DFT results

1. BeTe (F-43m), +1% uniaxial strain along [111]: CHGNet 0.3.0 (machine-learned potential) E<sub>strain</sub> 0.678 meV per atom, tension-positive uniaxial stress 0.800 GPa
2. SrPd<sub>2</sub>As<sub>2</sub> (Fmmm): PET-OMat-S (machine-learned potential) atomic volume 20.4 Å³/atom